Calculated properties

perovskite-type SrTiO3 in which calcium replaces 1 of the strontium atoms and zirconium replaces 1 of the titanium atoms in 8 formula units, one quasi-random cell, stress-free by HSE06 on r2SCAN+rVV10 geometries (remark: not checked against measurements; the perovskite cell's tilts and polarity may come from its cation order) -> energy with respect to 0.875 SrTiO3 + 0.125 CaZrO3 in their perovskite phases 69.9 meV per formula unit